Zn₂SiS₄ (Pmn2₁) was studied in r²SCAN+rVV10, where its magnetic moment equals 0.00 μB per atom.